Calculated properties

compound	space group	case	theory	remark	result
InTaSe$_4$	P2/c, #13	-1% uniaxial strain along [100]	HISS+SOC	doubtful	calculated band gap 0.38 eV
KHSe	Ama2	-	MGGAC	doubtful	hole mass (harmonic mean over directions) 3.384 m_e
BaLa2Ag	P4mm	-	optPBE-vdW	-	formation energy -0.11 eV per atom
silica (SiO$_2$)	Ama2, #40	-	HSE06	doubtful: two programs disagree under PBEsol	mean distance to the nearest neighbour 1.609 Å
LiCd$_2$GaS$_4$	I$\bar{4}$2m, #121	-1.5% biaxial strain in the (001) plane	LDA	-	volume 21.3 Å³ per atom
AlB2-type yttrium disilicide	-	+2.4% uniaxial strain along [1-100]	r2SCAN+rVV10	doubtful	energy relative to the unstrained cell -6.002 meV/atom
AgRhCuSi	F$\bar{4}$3m, #216	on the lattice of IrRhCuSi	PBEsol	-	density of states within about 0.2 eV of the Fermi level 0.430 states/eV per atom; mean Fermi velocity 7.505 10⁵ m/s; Drude plasma energy (mean over directions) 7.576 eV; resistivity times mean free path, ρλ (mean over directions) 7.159 10⁻¹⁶ Ω m²
manganese phosphide (MnP)	Cmcm, #63	-	PBEsol	without LO-TO splitting	highest zone-center phonon 484 cm⁻¹
PbGeO$_4$	P$\bar{4}$2$_1$m, #113	-	r2SCAN+rVV10	-	formation energy -1.39 eV per atom
SrPdO$_3$	C2/m, #12	-1% biaxial strain in the (010) plane	PET-OMAD-S (machine-learned potential)	-	volume 13.2 Å³ per atom
BaSr$_3$Te$_4$	Cmmm, #65	-	r2SCAN	-	density 4.811 g/cm³; mean distance to the nearest neighbour 3.370 Å; lattice constant a 9.618 Å; lattice constant b 13.60 Å; lattice constant c 4.807 Å; mean distance from the Sr site to its 6 nearest neighbours 3.380 Å
Pb3Sn2SeTe4	I4mm	at 3 GPa	PBEsol	-	lowest optical phonon at the zone centre (negative if imaginary) 18.59 cm⁻¹